Simulation summary

compound & symmetry & system & method & remark & result \\
\hline
bare W(110) slab & - & reaction Mo(CO)6 → Mo(CO)5* + CO* at a full inhibitor layer of aniline (bound by aniline → C6H6N* + ½ H2; 2.0 per nm²), at a gas pressure of 10 Pa, in a 1.48 nm² simulation cell & transition-state theory on optB88-vdW//r2SCAN+rVV10 & not checked against measurements; an upper limit; with estimated vibrations & log10 of the probability of reaction per gas-surface collision at 250 °C 0.0 \\
polar orthorhombic (Pca21) ZrO2 with Ca on 3.12% of the cation sites, compensating vacancies on 1.56% of the O sites and uncompensated vacancies on 1.56% of the O sites & - & stress-free, one quasi-random Zr31CaO62 cell & r2SCAN+rVV10 & - & CN_eff(Ca) 5.9; average bond length of Ca 2.297 Å; CN_eff(Zr) 6.5; average bond length of Zr 2.142 Å; CN_eff(O) 3.4; average bond length of O 2.144 Å \\
Ca-Si co-doped wurtzite Al$_{0.67}$Sc$_{0.33}$N with 4.17% Ca and 4.17% Si on the cation sites & - & no applied stress, one SQS realization with cell contents Al$_{28}$Sc$_{16}$Si$_2$Ca$_2$N$_{48}$, uniformly poled (one domain) & r2SCAN meta-GGA & not checked against measurements & C11 289 GPa; C12 140 GPa; C13 129 GPa; C33 209 GPa; C44 94 GPa \\
fcc Cu(111) with one surface Cu vacancy per cell & - & 89 Å² surface cell & r2SCAN meta-GGA & not checked against measurements & share of surface-reflected electrons that conserve k∥ 0.81; fraction of electrons undergoing interband reflection 0.00 \\
glassy InGaZnO$_4$ & - & In atom (neighbours O at 2.11, 2.12, 2.12, 2.20, 2.26 and 2.34 Å; nearest metal In at 3.16 Å; 4.02 Å from the defect) at an O vacancy holding two H (charge +1; as one H on metal and a hydroxyl; the missing O was bonded to 1 In and 2 Ga; nearest metals Ga at 2.0 Å, Ga at 2.2 Å, In at 2.3 Å, Zn at 2.9 Å and Zn at 3.0 Å) & r2SCAN meta-GGA & not checked against measurements; a learned potential made the glass; it may ionize in a larger cell; this method's Ga and In couplings were 30 to 70% too small in two measured radicals; the isotropic part lacks core polarization; this form is never the stable one in HSE06 & isotropic hyperfine constant A$_{iso}$ of ¹¹⁵In 162 MHz; smallest-magnitude eigenvalue of the In-115 hyperfine matrix 160 MHz; middle eigenvalue of the In-115 hyperfine matrix (ordered by magnitude) 160 MHz; ¹¹⁵In HFCC (largest-magnitude principal component) 165 MHz \\
dried amorphous SiO2, with strained, exposed Si and 1.4 free OH per nm² & - & surface Si atom (bonded to 3 O, and to O of the adsorbate; 0.9 Å below the adsorbate-free surface's top heavy atom) beside reacted H2O (split into OH (on Si) and H (on O)), coverage 0.69 per nm² & r2SCAN+rVV10 & one small patch, and a learned potential made the glass; the surface is metastable, as it has a lower form; other products may be lower & shortest Si-O bond distance 1.63 Å; longest Si-O bond distance 1.65 Å; silicon–oxygen bond distance to the adsorbate 1.63 Å \\
reaction MoOCl4(g) + 3 HCOOH(g) → Mo(s) + 3 CO2(g) + 4 HCl(g) + H2O(g) & - & - & ωB97M-V with measured sublimation enthalpies & this method missed its lab check & enthalpy change of the reaction at 298 K -1.50 eV \\
V_O defect in amorphous In-Ga-Zn oxide, In/Ga/Zn = 2/1/1 & - & E$_F$ at CBM, ½O$_2$ as reference state, 171-atom structure no. 5 & HSE06 hybrid DFT & a learned potential made the glass; not checked against measurements; corrected for the glass's own relaxation & formation energy at the most stable site in charge state +2 2.10 eV \\
monoclinic HfO$_2$ of space group P21/c with a cation-site Si fraction of 6.25%, dopants filling adjacent cation planes in sequence normal to the polar phase's b axis & - & supercell of Hf$_{30}$Si$_2$O$_{64}$, σ$_{ij}$ = 0 for all components & r2SCAN+rVV10 & - & mean Born effective charge on Si atoms 4.24 e; mean Born effective charge on Hf atoms 5.10 e; mean Born effective charge on O atoms -2.52 e \\
FE PbTiO$_3$ (tetragonal, P4mm, (001) orientation) between the Co-terminated faces of two CoAl(001) electrodes shorted together & - & monodomain ferroelectric of 17 cation planes with PbO terminations, CsCl-type CoAl epitaxially strained to it, atomically sharp interfaces & r2SCAN+rVV10 & not checked against measurements; carriers spilled into the film in r2SCAN+rVV10, so barriers and fields reflect a pinned band edge, not the interface & zero-field P$_⊥$ of the film-center structure 83.0 μC/cm2 \\
titanium monosilicide & Pnma, No. 62 & B interstitial defect (B$_\text{i}$), in 1 bar B$_2$H$_6$ + 1 bar H$_2$, provided no compound precipitates & r2SCAN meta-GGA & not checked against measurements; beyond the dilute limit, so only a formal value & log10 of the equilibrium concentration of dissolved B in atoms per host atom at 800 °C -1.4 \\
*CH$_2$N → *HCN + *H on the Al/Ni-terminated NiAl(110) facet & - & - & optB88-vdW//rev-vdW-DF2 & the same calculation in rev-vdW-DF2 missed its lab check & activation energy from the adsorbed reactant 1.32 eV \\
reaction Ti(CH3)Cp2* → TiCp2* + CH3* on Al-terminated Al3Ti(110) & - & - & rev-vdW-DF2 & this method missed its lab check; only an estimate, as no saddle converged & activation energy from the adsorbed reactant 0.25 eV \\
*AlH$_2$Cl → *AlH$_2$ + *Cl on the Al/Co-terminated CoAl(110) facet & - & - & RPBE//rev-vdW-DF2 & - & activation energy from the adsorbed reactant 1.06 eV; transition-state energy referenced to the vapor-phase reactant -1.90 eV \\
In-Ga-O in the amorphous phase (In:Ga at. ratio 2:1) & - & O atom (bonded to 1 In and 3 Ga at 1.83 to 2.42 Å), sample 1, generated by quenching, no defect introduced & r2SCAN with semicore states & such values missed their lab check; a learned potential made the glass & ¹⁷O quadrupole coupling constant (C_Q) -3.34 MHz \\
bare TiN(100) & - & reaction HexSH → SH* + C6H13* (HexSH = hexanethiol), 1.16 nm² cell, gas at 10 Pa & transition-state theory on optB88-vdW//r2SCAN+rVV10 & r2SCAN+rVV10 missed its lab check on sticking probabilities; crowded by its periodic images; with estimated vibrations & log10(k/s⁻¹) from the adsorbed state at 250 °C 3.6 \\